At the HISS level, ordered BaGa₀.₅Al₀.₅ (space group R3m, no. 160) shows an average volume per atom of 40.8 A^3/atom.